A slab model of the (11-20) surface of BaMgAu2 (about 14 Å thick (on the ordered crystal's own axes)) was studied in hybrid DFT (HSE06), where its density of states N(E) averaged over approximately EF ± 0.2 eV equals 0.449 states/eV per atom. BaRuP [P4/nmm] was studied in optB88-vdW, where its density of states N(E) averaged over approximately EF ± 0.2 eV equals 0.578 states/eV per atom. Zr2TiN2(010) surface [No. 12] (4.6 Å film) was studied in DFT (PBEsol), where its density of states N(E) averaged over approximately EF ± 0.2 eV equals 0.471 states/eV per atom. TbNi2P2 [No. 139] was studied in DFT (PBEsol), where its density of states N(E) averaged over approximately EF ± 0.2 eV equals 1.843 states/eV per atom, its spin polarization near EF equals -82.82 % and its largest local magnetic moment (spin contribution) equals 5.875 μB.